Relaxed structures from a DFT study of the aqueous cleavage of the Si-O bond of Si(OH)2F-OH by HF; 3 further explicit waters

They can include metastable forms and fragments. Learned potentials proposed many of the starting structures.

The reactants' complex (2 F, 10 H, 6 O and 1 Si atoms, singlet), relaxed in B3LYP-D4 in a continuum of water:
19
pbc="F F F"
O -0.605 -2.125 -0.623
Si -1.723 -0.95 -0.575
O -1.603 0.104 -1.805
F -3.131 -1.693 -0.806
O -1.83 -0.24 0.879
F 0.888 0.892 -2.354
O 1.661 0.971 -0.109
O -0.439 2.055 1.275
O 1.693 -1.636 0.739
H 0.234 -2.007 -0.11
H -0.706 0.4 -2.091
H -1.369 0.621 1.041
H 1.254 0.93 -1.356
H 1.723 0.043 0.232
H 0.949 1.404 0.425
H -0.821 2.851 0.871
H -0.281 2.29 2.204
H 2.468 -2.152 0.461
H 1.638 -1.757 1.702
